Within HSE06 with spin–orbit coupling, In0.75Ga0.25As0.5625P0.4375/In0.25Al0.6875Ga0.0625As on InP(001) is found to have a conduction-band offset (In0.25Al0.6875Ga0.0625As minus In0.75Ga0.25As0.5625P0.4375) of 0.690 eV, a valence-band offset (In0.75Ga0.25As0.5625P0.4375 minus In0.25Al0.6875Ga0.0625As) of 0.116 eV, a calculated band gap Eg of In0.75Ga0.25As0.5625P0.4375 of 0.894 eV and a calculated band gap Eg of In0.25Al0.6875Ga0.0625As of 1.70 eV.

an InAs/Al0.5Ga0.5As0.25Sb0.75 heterostructure, pseudomorphic on InP(001) was studied in HSE06 with spin–orbit coupling, where its conduction-band offset (Al0.5Ga0.5As0.25Sb0.75 minus InAs) equals 1.15 eV, its valence-band offset (InAs minus Al0.5Ga0.5As0.25Sb0.75) equals -0.284 eV, its calculated band gap Eg of InAs equals 0.319 eV and its calculated band gap Eg of Al0.5Ga0.5As0.25Sb0.75 equals 1.19 eV.

In0.6875Ga0.3125As/In0.25Al0.75As0.875Sb0.125 on In0.625Al0.375As(001) was studied in HSE06 with spin–orbit coupling, where its conduction-band offset (In0.25Al0.75As0.875Sb0.125 minus In0.6875Ga0.3125As) equals 0.938 eV, its valence-band offset (In0.6875Ga0.3125As minus In0.25Al0.75As0.875Sb0.125) equals 0.179 eV, its calculated band gap Eg of In0.6875Ga0.3125As equals 0.464 eV and its calculated band gap Eg of In0.25Al0.75As0.875Sb0.125 equals 1.58 eV.

Within HSE06 with spin–orbit coupling, GaAs0.0625Sb0.9375/Al0.9375Ga0.0625As0.5625Sb0.4375 on InP(001) is found to have a conduction-band offset (Al0.9375Ga0.0625As0.5625Sb0.4375 minus GaAs0.0625Sb0.9375) of -0.0489 eV, a valence-band offset (GaAs0.0625Sb0.9375 minus Al0.9375Ga0.0625As0.5625Sb0.4375) of 0.908 eV, a calculated band gap Eg of GaAs0.0625Sb0.9375 of 0.688 eV and a calculated band gap Eg of Al0.9375Ga0.0625As0.5625Sb0.4375 of 1.55 eV.